Calculated properties

| formula | symmetry | case | theory | result |
|---|---|---|---|---|
| NaO$_{2}$Cl (001) | C2/c | 11.4 Å film | DFT-r2SCAN | surface energy 0.2 J m⁻² |
| La$_{3}$Pt$_{2}$AuIn$_{3}$ | P$\bar{6}$2m | - | DFT-r2SCAN | lattice parameter along the a axis 7.774 angstrom; unit-cell edge length c 4.199 angstrom; mass density 10.19 g/cm³; average nearest-neighbor distance 2.979 angstrom; average distance from Au to its 6 nearest neighbors 2.870 angstrom |